Simulation summary

Ba2GeP2 (P21/c) was studied in Boltzmann equation in the hybrid HSE06, where its proportion of κ_lat carried by interband phonon tunnelling at 300 K in HSE06 equals 6.99 %, its ratio of largest to smallest principal lattice thermal conductivity at 300 K from the phonon Boltzmann equation at the HSE06 level equals 1.13, its lowest directional lattice thermal conductivity at 300 K from the Boltzmann transport equation with HSE06 equals 1.70 W/mK, its HSE06 average phonon linewidth-to-frequency ratio at 300 K equals 1.8 % and its mean phonon thermal conductivity at 300 K from Boltzmann transport with the HSE06 hybrid functional equals 1.80 W/mK.
tetragonal TlInSe2 (I4/mcm) was studied in derived from perturbation theory for the dielectric response (r2SCAN), where its largest principal refractive index equals 3.00 and its average Born effective charge of In equals 2.85 e.
Within r2SCAN+rVV10, CaTeO3 (P21) is found to have a volumetric mass density of 4.33 g/cm3, a ΔE vs. competing phases of 21 meV/atom and an atomisation energy per atom of 4.82 eV/atom.
Within DFT-r2SCAN, LuNiSn4 (Cmmm) is found to have an elastic shear modulus of 36 GPa and an elastic modulus of 94 GPa.